{"compound": "Cu2BeCl4", "space_group": "I-42m", "method": "HSE06", "theoretical minimum direct energy gap [eV]": 4.05}
{"compound": "Bi2OTe2", "space_group": "P4/nmm", "method": "HSE06", "theoretical minimum direct energy gap [eV]": 1.08, "theoretical band gap with SOC [eV]": 0.38}
{"compound": "Mo9O26", "space_group": "P2/c", "method": "r²SCAN+U", "theoretical minimum direct energy gap [eV]": 0.37}
{"compound": "zircon-type scandium arsenate", "method": "HSE06", "theoretical minimum direct energy gap [eV]": 6.09, "theoretical band gap with SOC [eV]": 6.09, "density [g/cc]": 4.42, "energy above the lowest-energy combination of other phases [meV atom⁻¹]": -114}
{"compound": "Gd2B4O9", "space_group": "P-1", "method": "HSE06", "theoretical minimum direct energy gap [eV]": 7.27, "theoretical band gap with SOC [eV]": 7.03}
{"compound": "LiTa3O8", "space_group": "C2/c", "method": "HSE06", "theoretical minimum direct energy gap [eV]": 5.08, "theoretical band gap with SOC [eV]": 4.96}
{"compound": "Ba3FeTa2O9", "space_group": "P-3m1", "method": "HSE06", "theoretical minimum direct energy gap [eV]": 2.51}
{"compound": "RbBePO4", "space_group": "Pna21", "method": "HSE06", "theoretical minimum direct energy gap [eV]": 6.98, "theoretical band gap with SOC [eV]": 6.98, "density [g/cc]": 3.36, "energy above the lowest-energy combination of other phases [meV atom⁻¹]": -79}
{"compound": "K3GdI6", "space_group": "C2", "method": "HSE06", "theoretical minimum direct energy gap [eV]": 4.36, "theoretical band gap with SOC [eV]": 3.81}
{"compound": "LiCd2InS4", "space_group": "Pmn21", "method": "HSE06", "theoretical minimum direct energy gap [eV]": 2.78, "theoretical band gap with SOC [eV]": 2.76}
{"compound": "hafnium germanate", "space_group": "I41/amd", "method": "HSE06", "theoretical minimum direct energy gap [eV]": 6.26}
{"compound": "Cu2BeGeS4", "space_group": "I-42m", "method": "HSE06", "theoretical minimum direct energy gap [eV]": 1.73, "theoretical band gap with SOC [eV]": 1.64, "density [g/cc]": 4.03, "energy above the lowest-energy combination of other phases [meV atom⁻¹]": 18}
{"compound": "ZnSc2O4", "space_group": "Fd-3m", "method": "LDA", "theoretical minimum direct energy gap [eV]": 3.02}
{"compound": "LiCuO", "space_group": "I4/mmm", "method": "r2SCAN", "theoretical minimum direct energy gap [eV]": 2.07}
{"compound": "Cd2SeS", "space_group": "I-42d", "method": "HSE06+D3", "theoretical minimum direct energy gap [eV]": 1.85, "theoretical band gap with SOC [eV]": 1.77, "density [g/cc]": 5.35, "energy above the lowest-energy combination of other phases [meV atom⁻¹]": 3}
{"compound": "Cu2MgSnTe4", "space_group": "I-42m", "method": "HSE06", "theoretical minimum direct energy gap [eV]": 0.99, "density [g/cc]": 5.36, "energy above the lowest-energy combination of other phases [meV atom⁻¹]": 1}